{"formula": "SrPt2ZnGa", "sg": "I-4m2", "xc": "PBEsol+SOC", "average DOS within approximately ±0.2 eV of the Fermi level [states/eV per atom]": 0.443}
{"formula": "ZrNiSb", "sg": "P63mc", "case": "in the TiNiSb lattice", "xc": "vdW-DF3-opt2", "average DOS within approximately ±0.2 eV of the Fermi level [states/eV per atom]": 0.492}
{"formula": "Ru2Si", "sg": "P-62m", "case": "in the Co2Si lattice", "xc": "DFT (r2SCAN)", "average DOS within approximately ±0.2 eV of the Fermi level [states/eV per atom]": 0.512}
{"formula": "Ti2Mo", "sg": "Cmcm", "xc": "vdW-DF3-opt2", "average DOS within approximately ±0.2 eV of the Fermi level [states/eV per atom]": 1.280}
{"formula": "Ca2LaN2", "sg": "R-3m", "xc": "DFT (LDA)", "average DOS within approximately ±0.2 eV of the Fermi level [states/eV per atom]": 0.234}
{"formula": "Pt4AgTiCu4", "sg": "Pmmm", "case": "under 20 GPa", "xc": "hybrid DFT (HSE06)", "average DOS within approximately ±0.2 eV of the Fermi level [states/eV per atom]": 0.301}
{"formula": "Cu3PS4", "sg": "P-43m", "xc": "LDA+SOC", "average DOS within approximately ±0.2 eV of the Fermi level [states/eV per atom]": 0.132}
{"formula": "MgRuZn", "sg": "Imma", "xc": "optB86b-vdW", "average DOS within approximately ±0.2 eV of the Fermi level [states/eV per atom]": 0.494}
{"formula": "La2NiSi", "sg": "R3m", "case": "in the La2NiGa lattice", "xc": "AM05", "average DOS within approximately ±0.2 eV of the Fermi level [states/eV per atom]": 0.690, "mean Fermi velocity ⟨vF⟩ [10⁵ m/s]": 2.717}
{"formula": "Mo2W3C5", "sg": "Amm2", "xc": "r²SCAN+D3(BJ)", "average DOS within approximately ±0.2 eV of the Fermi level [states/eV per atom]": 0.163}
{"formula": "Mg4IrCuIn2", "sg": "P-6m2", "xc": "DFT (LDA)", "average DOS within approximately ±0.2 eV of the Fermi level [states/eV per atom]": 0.368}
{"formula": "CaLaAg2As2", "sg": "P-3m1", "xc": "hybrid DFT (HSE06)", "average DOS within approximately ±0.2 eV of the Fermi level [states/eV per atom]": 0.301}